First-principles data

HSE06+D3(BJ)//r2SCAN+rVV10 gives Re_4 on low-temperature (α) cristobalite SiO$_2$(101), 4.9 F·nm⁻² (putative global minimum, unreacted with the surface) (remark: the same calculation in r2SCAN+rVV10 missed its lab check; rests on an intact structure that is metastable against reacting with the surface) a per-atom dissociation energy of the supported cluster into isolated adatoms of 2.31 eV, an average energy per atom needed to remove all atoms of the cluster from the surface to vacuum as free atoms of 2.65 eV and an energy cost of dividing into two surface-bound clusters with 2 and 2 atoms of 5.01 eV. HSE06 ΔSCF on r2SCAN geometries predicts that the (P$_{In}$ + O$_{P}$) complex in ZB InP (charge +3, atom: O with 1 P at 1.52 Å, part of the defect) (remark: such values missed their lab check; one k-point can split like atoms by about 0.3 eV) has an O 1s core-level binding energy shift relative to substitutional O on the P site in charge state +1 of 0.62 eV. RPBE//rev-vdW-DF2 gives N2O adsorbed on Mo(110) precovered with 2.7 CH2CHCH2 per nm² (1.12 nm² cell) (remark: the same calculation in rev-vdW-DF2 missed its lab check on clean surfaces; an adsorbed state may be short-lived; it may split as it lands) an adsorption energy E$_{ads}$ (negative = bound) of -1.97 eV. HSE06 on r2SCAN geometries gives a Ga atom (bonded to 5 O at 1.86 to 2.02 Å) (the 3rd highest in coupling of 3 such) in amorphous In-Ga oxide (In:Ga = 1:5) (defect-free, quenched sample 7) (remark: such values missed their lab check; a learned potential made the glass) a ⁷¹Ga NMR quadrupolar coupling parameter C_Q of -16.3 MHz. HSE06 hybrid DFT gives N on O's site near the interface of amorphous Al2O3 on amorphous InGaZnO4 (0.2 Å into the amorphous InGaZnO4 from interface 1) (remark: one site in one model; the glass itself may hold the carrier; includes a wider rearrangement of the stack; an unsure charge correction; its depth differs with its charge; this method missed its lab check) a (+7/+5) charge transition level above the a-InGaZnO$_4$ VBM of 0.25 eV. RPBE//rev-vdW-DF2 predicts that the reaction Rh(acac)(cod)* → Rh(acac)* + cod* on Rh(111) precovered with 15.9 Zn per nm² (1.57 nm² cell, acac: acetylacetonate, cod: 1,5-cyclooctadiene) (remark: only an estimate, as no saddle converged) has an E$_{TS}$ − E(gas-phase reactant) of 2.69 eV. rev-vdW-DF2 predicts that a TiI4 surface species on the silicon termination of C54-TiSi2(111) with CH3 preadsorbed at an areal density of 8.8 nm⁻² (1.36 nm² cell) (remark: the surface itself rearranges; may include a further rebuilding of the surface) has a net adsorbate charge (Bader partitioning of the electron density) of -0.23 e, a ΔΦ$_{ads}$ of 0.88 eV and a top harmonic vibrational frequency of the adsorbed species of 313 cm-1. LAK on r2SCAN geometries gives an O atom (neighbours In at 2.17 Å (which has 6 O), In at 2.18 Å (4 O), In at 2.21 Å (6 O), In at 2.25 Å (5 O); 2.41 Å from the defect) at an O vacancy (charge 0; the missing O was bonded to 4 In; nearest metals In at 1.9 Å, In at 1.9 Å, In at 2.3 Å, In at 2.4 Å and In at 3.8 Å) in amorphous indium-zinc oxide (5:1 In:Zn) (remark: such values missed their lab check; a learned potential made the glass; it may ionize in a larger cell) a ¹⁷O QCC (C_Q) of 1.63 MHz and a quadrupolar asymmetry of 0.50.